First-principles data

formula, symmetry, case, method, remark, result
ordered Hf₀.₇₅Ti₀.₂₅P, P6̄m2, "P6̄m2 configuration, 0% heteroatomic pairs", DFT (r2SCAN), -, D(E) averaged from about 0.4 eV below to about 0.4 eV above EF 0.309 states/eV per atom; total energy with respect to the P3m1-ordered phase 1.955 meV/atom
CrCoPt₆, P4mm, "(001) biaxial strain, ε = +2%", DFT-PBEsol, -, D(E) averaged from about 0.4 eV below to about 0.4 eV above EF 1.326 states/eV per atom; highest spin moment of any atom 2.649 μB; strain-induced change in total energy 11.77 meV/atom; direction-averaged in-plane stress σip (positive for tension) 6.207 GPa
RuCo₂Ni₂Si₁₀, R3m, 3 GPa, hybrid DFT (HSE06), -, D(E) averaged from about 0.4 eV below to about 0.4 eV above EF 0.207 states/eV per atom
PtPdV₆Si₄, Pm, -3% [010] uniaxial strain, HSE12s, -, D(E) averaged from about 0.4 eV below to about 0.4 eV above EF 0.453 states/eV per atom
HfSnSe₂Te₂, Pm, "(001) biaxial strain, ε = -2%", r2SCAN+D3(BJ), -, D(E) averaged from about 0.4 eV below to about 0.4 eV above EF 0.241 states/eV per atom; strain-induced change in total energy 8.046 meV/atom; direction-averaged in-plane stress σip (positive for tension) -2.281 GPa
ScZr₃Cu₄, P4/mmm, -, DFT (LDA), -, D(E) averaged from about 0.4 eV below to about 0.4 eV above EF 1.087 states/eV per atom
ZrB₁₂, Fm3̄m, "+2.4% (111) biaxial strain, out-of-plane dimension fixed", DFT-PBEsol, -, D(E) averaged from about 0.4 eV below to about 0.4 eV above EF 0.105 states/eV per atom; strain-induced change in total energy 17.16 meV/atom; direction-averaged in-plane stress σip (positive for tension) 14.18 GPa
Ta₄W₃Ru, Pmmm, -, DFT (r2SCAN), -, D(E) averaged from about 0.4 eV below to about 0.4 eV above EF 0.474 states/eV per atom
Ta₃NbW₂C₃, P3m1, "P3m1 configuration, 25% heteroatomic pairs", DFT-PBEsol, -, D(E) averaged from about 0.4 eV below to about 0.4 eV above EF 0.345 states/eV per atom; total energy minus that of the P3m1 configuration in which 0% of pairs are unlike -17.11 meV/atom
La₂Y₃PdPt, P1̄, "(001) biaxial strain, ε = -0.75%", vdW-DF-cx, -, D(E) averaged from about 0.4 eV below to about 0.4 eV above EF 1.177 states/eV per atom
ordered Mg₀.₅Cd₀.₅B₂, Pmma, -, DFT-PBEsol, -, D(E) averaged from about 0.4 eV below to about 0.4 eV above EF 0.226 states/eV per atom; total energy with respect to the Pmmm-ordered phase 6.433 meV/atom
TaRu₃O₈, C2/m, 5 GPa, DFT (r2SCAN), -, D(E) averaged from about 0.4 eV below to about 0.4 eV above EF 0.634 states/eV per atom
Cu₂ZnSnS₃Se, Cc, "(001) biaxial strain, ε = +1%", DFT (r2SCAN), -, D(E) averaged from about 0.4 eV below to about 0.4 eV above EF 0.286 states/eV per atom; strain-induced change in total energy 1.151 meV/atom; direction-averaged in-plane stress σip (positive for tension) 1.046 GPa
NiTi, P31m, +2% [0001] uniaxial strain, TASK, "doubtful: the average over energy may be far from the value at the Fermi level itself, and can even change the other way", D(E) averaged from about 0.4 eV below to about 0.4 eV above EF 0.825 states/eV per atom
Ir2Rh4Al3Sn3, Pmmm, -, DFT (LDA), -, D(E) averaged from about 0.4 eV below to about 0.4 eV above EF 0.416 states/eV per atom
TaPt₄S₇Se₃, P3m1, -, TM, -, D(E) averaged from about 0.4 eV below to about 0.4 eV above EF 0.202 states/eV per atom
Pt₇Ni₄, P1̄, -, TM, "doubtful: the average over energy may be far from the value at the Fermi level itself, and can even change the other way", D(E) averaged from about 0.4 eV below to about 0.4 eV above EF 1.266 states/eV per atom
InPbBi, Pnma, -, AM05, doubtful, D(E) averaged from about 0.4 eV below to about 0.4 eV above EF 0.491 states/eV per atom
TiFeIrZn, F-43m, spins up-up-down-down, DFT-PBEsol, -, D(E) averaged from about 0.4 eV below to about 0.4 eV above EF 1.111 states/eV per atom; highest spin moment of any atom 0.508 μB; total energy with respect to the ferromagnetically initialised state 44.72 meV per Fe atom
ordered Zr₀.₅Ti₀.₅Si, Pmm2, -, DFT (LDA), -, D(E) averaged from about 0.4 eV below to about 0.4 eV above EF 0.594 states/eV per atom
Fe₁₃Ge₃, Pm3̄m, -, HISS, -, D(E) averaged from about 0.4 eV below to about 0.4 eV above EF 0.232 states/eV per atom; spin polarization near the Fermi level -7.17 %; highest spin moment of any atom 3.192 μB
ordered Hf₀.₅Ti₀.₅Rh₃In₂, Amm2, -, vdW-DF-C09, -, D(E) averaged from about 0.4 eV below to about 0.4 eV above EF 0.502 states/eV per atom
ordered HfTiHgAl₀.₅Ga₀.₅, Pmm2, -, hybrid DFT (HSE06), -, D(E) averaged from about 0.4 eV below to about 0.4 eV above EF 0.617 states/eV per atom
VMo2TaSe8, P3m1, -, mBEEF, -, D(E) averaged from about 0.4 eV below to about 0.4 eV above EF 0.179 states/eV per atom; spin polarization near the Fermi level 4.61 %; highest spin moment of any atom 1.319 μB